With r2SCAN, we obtain for an interstitial H atom next to Mg incorporated on the B sublattice in h-boron nitride (at the measured lattice, charge 0, Cs symmetry, atom: the defect's H, with 1 N and 1 Mg as neighbours) a N–H–Mg bond angle of 80 degrees, a H···N distance to the nearest acceptor that the N–H bond points toward of 2.18 angstrom, a N···N distance to the nearest acceptor that the N–H bond points toward of 2.76 angstrom and a N-H···N angle to the nearest acceptor that the N-H bond points toward of 114 degrees.